DFT results

## NiSi2 [Fm-3m, No. 225], freestanding 0.62 nm (111) film, conduction along [1-21] at 300 K, slab of 6 atomic layers cleaved to leave Si 0.78 Å above the underlying Ni plane on each face, ordered array of 8 F adatoms per nm² on the upper face
r2SCAN meta-GGA results
remark: not checked against measurements; for the clean film: a slightly lower magnetic state may exist
fraction of the adsorbate-free film's ballistic conductance along the same lattice direction: 1.14

## MoSi2 [I4/mmm, No. 139], freestanding 0.78 nm (001) film, conduction along [010] at 300 K, slab of 6 atomic layers cleaved to leave Si 1.29 Å above the underlying Mo plane on each face, ordered array of 9.7 O adatoms per nm² on the upper face
r2SCAN meta-GGA results
remark: not checked against measurements; partly reconstructed from the ideal cut; for the clean film: very sensitive to the Fermi level
fraction of the adsorbate-free film's ballistic conductance along the same lattice direction: 0.888

## NbAs [I41md], free-standing 1.18 nm thick (001) film, 8 atomic layers, unlike faces with the top one Nb-terminated, with 8.3 N atoms/nm² adsorbed in an ordered layer on the top face, 300 K, current along the less conductive in-plane <100> axis
r2SCAN meta-GGA results
remark: not checked against measurements; for the clean film: magnetic here, unlike the bulk, perhaps spuriously
fraction of the adsorbate-free film's ballistic conductance along the same lattice direction: 1.24